DFT results

Formula & Case & Functional & Remark & Electron affinity (EA) based on the bulk conduction band edge, on the face with positive polarisation charge [eV] & Bulk-referenced electron affinity (negative polarization face) [eV] \\
\hline
a free-standing (011) film of 8 cation layers cut from polar orthorhombic (Pca21) HfO2 & polar axis c, with 1 × (3 O replaced by 2 N) on each face per 37 Å² cell & r2SCAN+rVV10 & not checked against measurements; the k-mesh can miss a band edge & 0.81 & 1.97 \\